With DFT-PBEsol, we obtain for the (11-20) surface of wurtzite CuCl in P63mc (3.7 Å film) an IP of 4.88 eV.

With DFT (LDA), we obtain for the (110) surface of B2 AlNi (22.5 Å thick film) a calculated band gap of 0.00 eV. Experiment gives bulk AlNi (CsCl structure, Pm-3m) a band gap of 0 eV (metallic, no gap).

Calculations on orthorhombic ScVTa2O8 in Imm2, orthorhombic with MACE-MPA-0 (machine-learned potential) yield a transverse sound velocity v_t of the polycrystalline aggregate of 3.626 km/s and a θ_D^el of 528.5 K.

Calculations on the (11-20) surface of rhombohedral Ba2N (dibarium nitride) in R-3m, rhombohedral (11.8 Å thick film) with DFT-r2SCAN yield a density of electronic states g(E) within roughly 0.2 eV on either side of the Fermi level of 0.365 states/eV per atom.

Calculations on neutral interstitial B (B_i) in MgZn2-type HfAl2 (36 atoms/cell) with DFT-r2SCAN yield a density of electronic states g(E) within roughly 0.4 eV on either side of the Fermi level of 0.325 states/eV per atom.

Calculations on neutral interstitial N (N_i) in hexagonal Hf2S (dihafnium sulfide) in P63/mmc, hexagonal (24 atoms/cell) with DFT-PBEsol yield a maximum change in position of a host atom of 0.098 angstrom.

With DFT-PBEsol, we obtain for tetragonal Fe2CoNi2 in I4mm, tetragonal an atomic volume of 10.7 Å³ per atom.

With DFT-r2SCAN, we obtain for a Zn substitutional on Cu (Zn_Cu) in cubic YCu2Er in Fm-3m, cubic (1-in-16 replacement) a spin polarization near E_F of -38.91 % and a largest atomic spin magnetic moment of 2.861 μB.

With PET-OMAD-S (machine-learned potential), we obtain for a Sn substitutional on Al (Sn_Al) in trigonal SrAl2Si2 in P-3m1, trigonal (1-in-12 replacement) a ΔE_sub of 0.62 eV.

With rev-vdW-DF2, we obtain for HfZrTi2Se8 in P3m1 a density of electronic states g(E) within roughly 0.4 eV on either side of the Fermi level of 0.308 states/eV per atom.

With DFT-r2SCAN, we obtain for the (100) surface of θ-aluminum(III) oxide in C2/m, monoclinic (11.6 Å thick film) an E_surf of 0.80 J m-2. Experiment gives Al2O3 (phase not stated) a mean surface energy of 0.905 J/m² (face).

Calculations on a Se substitutional on Br (Se_Br) in trigonal ordered CdCl1.5Br0.5 in P3m1, trigonal (1-in-4 replacement) with r2SCANh+D4 (remark: doubtful) yield a total magnetization of the cell of 1 μB and a largest atomic spin magnetic moment of 0.495 μB.